First-principles data

Within HSE, the In$_2$Al$_2$PAs$_3$(11$\bar{2}$0) surface (P3m1) (8.2 Å film) is found to have a CBM depth below vacuum of 3.47 eV.
Within HISS, the yttrium selenide fluoride(11$\bar{2}$0) surface (P6$_3$/mmc) (9.9 Å film) is found to have a CBM depth below vacuum of 3.88 eV.
Within r²SCAN, a (010)-cut slab of thallium monofluoride (about 9 Å thick) is found to have a CBM depth below vacuum of 2.48 eV.
the Na$_2$CdSTe(11$\bar{2}$0) surface (P3m1) (9.1 Å film) was studied in HSE, where its CBM depth below vacuum equals 2.56 eV.